| crystal | symmetry | system | method | remark | result |
|---|---|---|---|---|---|
| Hg3Zn3Se4Te2 | Cm, No. 8 | neutral zinc interstitial (Zn_i), 36-atom cell | rev-vdW-DF2 | - | theoretical gap between the highest occupied and lowest unoccupied levels 0.000 eV |
| VNi14Ga | P4/mmm, No. 123 | palladium substituting for nickel (Pd_Ni) (site 1 of 5), 1 in 28 | r2SCAN | doubtful | DOS near EF (about ±0.4 eV) 1.028 states/eV per atom; spin polarization ratio near the Fermi energy -60.93 %; total spin moment ms of the cell 12.26 μB; largest local spin magnetic moment μ_spin 0.925 μB |